Calculated properties

Nb4TaN5 (space group P-6m2), +1% uniaxial strain along [0001] by DFT (PBEsol) -> mean transverse normal strain -0.176 %